The (10-11) face of Ba13Au14Bi14 (P-3) was studied in DFT (r2SCAN), where its specific surface energy equals 0.5 J/m2.
The (001) surface of Mg15NiSi16As32 (P2) was studied in DFT (r2SCAN), where its specific surface energy equals 1.0 J/m2.
Within DFT (r2SCAN), the (11-20) face of Mg3Ni5Pt (R-3m) is found to have a specific surface energy of 1.8 J/m2.
The (010) face of Li2Ca9Sn3O4 (Cmmm) was studied in r2SCAN+rVV10, where its specific surface energy equals 0.9 J/m2.
Within r2SCAN+rVV10, the (001) face of PbVO3Cl (Pnma) is found to have a specific surface energy of 0.4 J/m2.
The (211) face of NbIrSi (F-43m) was studied in DFT (r2SCAN) (remark: may be polar), where its specific surface energy equals 2.7 J/m2.
Within DFT (r2SCAN), the (100) surface of Ti8C2N5 (P41212) is found to have a specific surface energy of 1.8 J/m2.
The (111) surface of Ba4GeTe2 (I-42d) was studied in r2SCAN+rVV10, where its specific surface energy equals 0.6 J/m2.